Calculated properties

With VASP (PBEsol, Makov-Payne), we obtain for carbon in Al36Ga12N48 a depth of the (+1/−1) charge-state transition level of 0.363 eV and an optical ionization energy of 1.96 eV.